DFT results

Sn₄Pt₂Sr₃ [#12] | r²SCAN | mean atomic volume: 27.8 Å³ per atom
Al₃Pd₂RhHf₃ [#189] | r²SCAN | mean Bader charge on hafnium atoms: 1.63 e | mean Bader charge on rhodium atoms: -3.68 e | mean Bader charge on palladium atoms: -2.75 e | mean Bader charge on aluminum atoms: 1.43 e
AuHfSc₂N [#123] | r²SCAN | R(450 nm): 54 % | R(550 nm): 47 % | R(633 nm): 41 % | R(650 nm): 39 %
Cu₂SrAs₂ [#139] | r²SCAN | density ρ: 6.38 g/cm^3
Y₆PS₅ [#12] | r²SCAN | Y 4d orbital occupancy per atom: 2.1 | P 3p orbital occupancy per atom: 3.9 | DOS-weighted average of E − EF over occupied P 3p states: -3.70 eV | S 3p orbital occupancy per atom: 4.7 | DOS-weighted average of E − EF over occupied S 3p states: -5.47 eV
FeNaN [#14] | r²SCAN | Fe 3d orbital occupancy per atom: 6.4 | VBM-referenced center of mass of the occupied Fe 3d partial DOS: -2.83 eV | N 2p orbital occupancy per atom: 4.5 | VBM-referenced center of mass of the occupied N 2p partial DOS: -3.93 eV
CuNa₃Rb₂As₂ [#194] | r2SCAN+rVV10 | hull distance: 40 meV/atom | crystal binding energy relative to isolated atoms: 2.35 eV atom⁻¹ | density ρ: 3.26 g/cm^3
zinc-blende chromium mononitride | r²SCAN | real relative permittivity (n² − k²) at 633 nm: -4.5 | imaginary part of the dielectric function at 633 nm: 16